Calculated properties

With r²SCAN+rVV10, we obtain for acetylacetone (enol) adsorbed on a free monolayer of MoSe2 (molecular adsorption, coverage 0.66 nm⁻²) a shortest adsorbate-surface H(ads)···Se(surf) contact (non-bonded) of 2.99 Å.